Rh3Co7 in P3m1 by DFT-PBEsol -> atomic volume 11.5 Å^3/atom